Q: What does ωB97M-V with measured sublimation enthalpies give for the reaction Ru(cymene)(tmm)(g) + 9 H2(g) + 3 NH3(g) → Ru(s) + 3 HCN(g) + 11 CH4(g) (cymene: p-cymene, tmm: trimethylenemethane) (remark: this method missed its lab check)?
A: The heat of reaction at 298 K (ΔH) is -5.26 eV.

Task: estimate the ωB97M-V with measured sublimation enthalpies result for the reaction Mo(CH2CHCH2)Cp(CO)2(g) + 8 H2O(g) → Mo(s) + 10 CO(g) + 13 H2(g) (remark: this method missed its lab check).
Answer: heat of reaction at 298 K (ΔH) 9.94 eV

Task: estimate the CCSD(T) with measured sublimation enthalpies result for the reaction Rh(C2H4)2(acac)(g) + 3/4 chd(g) → Rh(s) + 5/4 C6H6(g) + 2 C2H4(g) + 2 CO(g) + 11/4 H2(g) (acac: acetylacetonate, chd: 1,3-cyclohexadiene).
Answer: heat of reaction at 298 K (ΔH) 1.64 eV